Calculated properties

Compound  Symmetry  System  Method  Result
ordered W0.5Mo0.5Al5  P312  -  LAK  density of states within about 0.4 eV of the Fermi energy 0.164 states/eV per atom
Bi4Ti3O12  C2/m  -0.8% biaxial strain in the (001) plane  DFT-PBE  conduction-band effective mass 0.54 m_e
Zr2Nb3C2N3  R3m  at 6 GPa  DFT-PBEsol  mean atomic volume 11.0 Å³ per atom
BeHg3Zn2S6  Cm  -  DFT (LDA)  calculated smallest direct gap 0.344 eV
Ag2BiSn  P-6m2  -  PET-MAD-S 1.6 (machine-learned potential)  frequency of the lowest Γ-point optical mode (negative values denote imaginary frequencies) 28.79 1/cm
ordered In0.5Ga0.5Se  P6_3mc  -  PBE+D3(BJ)  harmonic average of the effective mass of holes over crystal directions 0.144 m_e; G_VRH 16.54 GPa; isotropic Young's modulus in the Voigt–Reuss–Hill (VRH) scheme 41.72 GPa; elastic constant C11 75.42 GPa; elastic constant C12 22.47 GPa
CoCuAl2  R3m  -  DFT-r2SCAN  density of states within about 0.2 eV of the Fermi energy 0.378 states/eV per atom; average v_F 5.401 10⁵ m/s; DOS spin polarization near E_F -4.85 %; maximum local spin moment 1.600 Bohr magnetons
ZrSi2O6  C2  -  DFT-PBE  formation energy from the elements -2.95 eV atom⁻¹